Calculated properties

1. YPd2CuGa2 (P-3m1): WC (remark: doubtful: it includes the strain energy of another functional's geometry) energy of formation -0.65 eV per atom
2. V2Nb2CN3 (P4mm, no. 99): PBEsol energy of formation -0.97 eV per atom
3. ordered MnSb0.2As0.8 (Immm, no. 71): LDA (remark: doubtful: it includes the strain energy of another functional's geometry) energy of formation 0.08 eV per atom
4. Zr5Ga (P4/mmm): HSE06 energy of formation -0.15 eV per atom
5. BaMg2Cu2 (I4/mmm): r2SCAN energy of formation 0.00 eV per atom
6. CaGe2Br6 (R-3m, no. 166): LDA energy of formation -1.48 eV per atom
7. HfNb5N6 (P-6m2, no. 187): PBEsol energy of formation -1.40 eV per atom
8. ordered WSi0.5Ge1.5 (C2, no. 5): r2SCAN energy of formation 0.19 eV per atom
9. Cu2CdSiO4 (C2/m, no. 12): PBEsol energy of formation -1.36 eV per atom
10. YPtGe3 (I4mm): PET-OMat-S (machine-learned potential) energy of formation -0.58 eV per atom
11. ordered Zn0.8Hg0.2Te (R3m, no. 160): HSE06 energy of formation -0.54 eV per atom
12. Sn2GeC5 (P3m1): LDA energy of formation 1.17 eV per atom